With HSE, we obtain for TaV5N10 (Cm) (remark: doubtful: it includes the strain energy of another functional's geometry) an energy of mixing from Ta3N5 and V3N5 in the Cmcm structure of 27.08 meV/atom.